First-principles data

PET-OMAD-S+D3(BJ) (machine-learned potential) gives CuInW$_2$O$_8$ (P2) a K$_0$ of 149 GPa.
DFT-PBE predicts that AuAlS$_2$ (P6$_3$/mmc) has a K$_0$ of 78 GPa.
MACE-MPA-0 (machine-learned potential) predicts that ordered IrSi$_{0.25}$Ge$_{0.75}$ (Cm) has a K$_0$ of 169 GPa.
DFT-PBEsol gives Al3SbAs2 (I-4m2) a K$_0$ of 65 GPa.